rev-vdW-DF2 predicts that the dissociation of adsorbed CH$_{3}$I into adsorbed CH$_{3}$ and I on Ru(0001) (remark: not checked against measurements) has a reaction energy (each species adsorbed separately) of -1.96 eV.

rev-vdW-DF2 predicts that the dissociation of adsorbed CH$_{3}$CH$_{2}$CH$_{2}$CH$_{2}$ into adsorbed CH$_{3}$CH$_{2}$CH$_{2}$CH and H on Rh(111) (remark: not checked against measurements) has a reaction energy (each species adsorbed separately) of -0.30 eV.

r2SCAN+rVV10 gives the etch step *MoOF3 + *F → MoOF4(g) (the Mo is an adatom, and takes F from the terrace) on Mo(110) with 0.9×10¹⁴ F/cm² on its terrace (1.12 nm² cell) (remark: not checked against measurements) a reaction energy (to the adsorbed product in its lowest form found) of 0.54 eV.

RPBE//rev-vdW-DF2 predicts that the reaction MoCl* + H* → Mo* + HCl* on Si-terminated hexagonal MoSi2(10-11) (remark: this method puts whole depositions too far uphill) has a reaction energy (each species adsorbed separately) of 2.18 eV.

HSE06-D3(BJ)//r2SCAN+rVV10 predicts that the reaction O-H* + Si(nBu)(OH)3 → O-Si(nBu)(OH)2* + H2O (Si(nBu)(OH)3 = butyltrihydroxysilane) on non-crystalline SiO$_{2}$ with 4.1 surface OH groups per square nanometer (1.45 nm² cell) (remark: not checked against measurements; one patch of a glass that a learned potential made; the slab has a lower form) has a reaction energy (from the separated reactants to the adsorbed products) of -1.57 eV, a reaction energy (from the separated reactants to the separated products) of -0.97 eV, a reaction energy (from the separated reactants to the separated products, with the surface annealed) of -1.14 eV and a desorption energy of the gaseous product of 0.59 eV.

RPBE//rev-vdW-DF2 gives CH$_{3}$C(CH$_{3}$)NCHCH(ads) → CH$_{3}$CCH$_{3}$(ads) + CHCHN(ads) on NiSi$_{2}$(111) with Si termination (remark: not checked against measurements) a reaction energy (each species adsorbed separately) of 0.18 eV.

rev-vdW-DF2 predicts that BO* dissociation to B* and O* on the Ir(111) surface (remark: not checked against measurements) has a reaction energy (each species adsorbed separately) of 1.05 eV.

optB88-vdW//r2SCAN+rVV10 gives the reaction Hf(NMe2)4 → HfC8H24N4(H2)* (in which the surface's O-H bond parts, with what it took from the surface in brackets; Hf(NMe2)4 = tetrakis(dimethylamido)hafnium) on amorphous WO$_{3}$ with 4.1 OH/nm² (model of the native oxide on W) (1.46 nm² cell) (remark: not checked against measurements; one patch of a glass that a learned potential made) a reaction energy (from the separated reactants to the adsorbed products) of -3.56 eV.

ωB97M-V//r2SCAN+rVV10 gives the reaction MoF6 → MoF5* + F* (dissociative adsorption) on bare monoclinic HfO$_{2}$($\bar{1}$11) (1.31 nm² cell) (remark: not checked against measurements; a further reaction gives a lower product) a reaction energy (from the separated reactants to the product) of -3.75 eV.

rev-vdW-DF2//r2SCAN+rVV10 predicts that the reaction SiCl2* → SiCl* + Cl* (decomposition of an adsorbed fragment; the group's Cl moves to a surface Si atom that is two bonds from its site) bridging the two atoms of one dimer (Si and Si) on otherwise clean Si(001)-2×1 (2.36 nm² cell) (remark: not checked against measurements; a state with two lone dangling bonds may have a lower, spin-polarized form) has a reaction energy of -0.02 eV.

rev-vdW-DF2//r2SCAN+rVV10 predicts that the etch step *CoBr + *Br → CoBr2(g) (the Co is an adatom, and takes Br from the terrace) on Co(0001) with 4.8×10¹⁴ Br/cm² on its terrace (0.84 nm² cell) (remark: not checked against measurements) has a reaction energy (to the adsorbed product in its lowest form found) of -0.28 eV.

rev-vdW-DF2//r2SCAN+rVV10 gives the reaction Hf(NMe2)4 → Hf(NMe2)3* + NMe2* (Hf(NMe2)4 = tetrakis(dimethylamido)hafnium) at a full inhibitor layer of benzaldehyde (bound by benzaldehyde → C7H5O* + ½ H2; 2.0 per nm²) on clean (110) surface of tungsten (1.48 nm² cell) (remark: not checked against measurements; the inhibitors move aside, over an unknown barrier) a reaction energy (from the separated reactants to the adsorbed products) of -1.39 eV.